Calculated properties

Within r2SCAN meta-GGA, 2H-CuYO2 in P6_3/mmc (-0.8% biaxial strain in the (10-10) plane) is found to have an elastic strain energy of 1.802 meV per atom and an average in-plane normal stress (+ tensile, − compressive) of -2.156 GPa.
Within HSE06 hybrid DFT, Sn2Pb3S2Se3 in R3m (-1.5% biaxial strain in the (11-20) plane, other dimensions held) is found to have an elastic strain energy of 3.463 meV per atom and an average in-plane normal stress (+ tensile, − compressive) of -1.656 GPa.
Sc3AsS2Se4 in Cm (+0.75% uniaxial strain along [010]) was studied in r2SCAN+D3(BJ), where its elastic strain energy equals 0.418 meV per atom and its stress along the uniaxial loading direction (positive for tension) equals 0.786 GPa.
Al2BAs3 in P3m1 (+2% biaxial strain in the (0001) plane) was studied in PBEsol+D3, where its elastic strain energy equals 7.921 meV per atom and its average in-plane normal stress (+ tensile, − compressive) equals 3.219 GPa.
Within r2SCAN meta-GGA, Al2In3AsSb4 in R3m (-1.5% biaxial strain in the (0001) plane) is found to have an elastic strain energy of 4.899 meV per atom and an average in-plane normal stress (+ tensile, − compressive) of -1.701 GPa.
Within MACE-MPA-0 (machine-learned potential), CuCo2Nb3 in P-3m1 (-2% uniaxial strain along [11-20]) is found to have an elastic strain energy of 1.058 meV per atom and a stress along the uniaxial loading direction (positive for tension) of -1.393 GPa.
Within DFT (PBEsol), ZrCaN2 in R-3m (+1% biaxial strain in the (0001) plane) is found to have an elastic strain energy of 3.382 meV per atom and an average in-plane normal stress (+ tensile, − compressive) of 4.173 GPa.
CsNaPdH2 in I4mm (+0.75% biaxial strain in the (001) plane) was studied in r2SCAN meta-GGA, where its elastic strain energy equals 0.296 meV per atom and its average in-plane normal stress (+ tensile, − compressive) equals 0.279 GPa.
Within SevenNet-0 (machine-learned potential), Cu2MnSiSe4 in I-42m (+0.8% biaxial strain in the (001) plane) is found to have an elastic strain energy of 0.495 meV per atom and an average in-plane normal stress (+ tensile, − compressive) of 0.453 GPa.
Al2In2N3P in Cm (+1.5% uniaxial strain along [001]) was studied in PET-OMat-S+D3(BJ) (machine-learned potential), where its elastic strain energy equals 1.586 meV per atom and its stress along the uniaxial loading direction (positive for tension) equals 2.318 GPa.
Within r2SCAN+D3(BJ), 3R-WS2 (+2.4% uniaxial strain along [1-100], other dimensions held) is found to have an elastic strain energy of 7.763 meV per atom and a stress along the uniaxial loading direction (positive for tension) of 5.744 GPa.
AlB2N3 in I-4m2 (+1.5% biaxial strain in the (110) plane) was studied in PBEsol+D3(BJ), where its elastic strain energy equals 5.694 meV per atom and its average in-plane normal stress (+ tensile, − compressive) equals 8.265 GPa.
hexagonal CdS (+1.5% biaxial strain in the (0001) plane) was studied in DFT-LDA, where its elastic strain energy equals 3.067 meV per atom and its average in-plane normal stress (+ tensile, − compressive) equals 1.491 GPa.
AsTe2 in C2/m (+3% shear strain between [001] and [010]) was studied in HSE06 hybrid DFT (remark: doubtful: this method may have relaxed the cell to another structure than the given one), where its elastic strain energy equals -0.636 meV per atom and its shear component of the stress tensor equals 0.078 GPa.
Within rVV10, BN in Fmm2 (+3.6% shear strain between [001] and [010]) is found to have an elastic strain energy of -0.118 meV per atom and a shear component of the stress tensor of -0.117 GPa.
zincblende SiGe (+2.25% uniaxial strain along [110], other dimensions held) was studied in GFN1-xTB (tight binding), where its elastic strain energy equals 4.586 meV per atom and its stress along the uniaxial loading direction (positive for tension) equals 2.784 GPa.
Within r2SCAN+SOC, Ru5TaSi4 in P4/mmm (-1.5% biaxial strain in the (110) plane) (remark: doubtful) is found to have an elastic strain energy of 7.380 meV per atom.
Sr2OI2 in Ibam (+2% biaxial strain in the (100) plane, other dimensions held) was studied in DFT (PBEsol), where its elastic strain energy equals 5.514 meV per atom and its average in-plane normal stress (+ tensile, − compressive) equals 1.369 GPa.
Within r2SCAN+D4, CuAgB2S4 in I-4 (-1.2% biaxial strain in the (100) plane) is found to have an elastic strain energy of 2.052 meV per atom and an average in-plane normal stress (+ tensile, − compressive) of -1.842 GPa.
Pb2CdS3 in Immm (+1.6% biaxial strain in the (001) plane) was studied in DFT (PBEsol), where its elastic strain energy equals 4.176 meV per atom and its average in-plane normal stress (+ tensile, − compressive) equals 1.737 GPa.
Sn4SSe3 in R-3m (-1.2% uniaxial strain along [1-100]) was studied in LC-ωPBE+SOC (remark: doubtful: the cells may be in different spin or electronic states, so their differences needn't come from the stated change), where its elastic strain energy equals 5.930 meV per atom and its stress along the uniaxial loading direction (positive for tension) equals -0.708 GPa.
TlRbCs2Cl4 in I4/mmm (+2% uniaxial strain along [001]) was studied in DFT-LDA, where its elastic strain energy equals 1.932 meV per atom and its stress along the uniaxial loading direction (positive for tension) equals 0.845 GPa.
Within PET-OMat-S (machine-learned potential), β-ZrBaF6 (-1.5% biaxial strain in the (001) plane) is found to have an elastic strain energy of 2.283 meV per atom and an average in-plane normal stress (+ tensile, − compressive) of -1.498 GPa.
Al2GeS in I-42d (-1.5% biaxial strain in the (110) plane) was studied in SG4, where its elastic strain energy equals 4.297 meV per atom and its average in-plane normal stress (+ tensile, − compressive) equals -2.080 GPa.